* ferric antimonate [I4_1md]: r2SCAN meta-GGA (remark: doubtful: a missing or small moment may come from starting with too little spin, or none) E_form -1.57 eV atom⁻¹
* C17H15NO4 [P1], at 6 gigapascals: r2SCAN+D3(BJ) (remark: doubtful: the cell isn't fully relaxed) calculated VBM–CBM gap 2.24 eV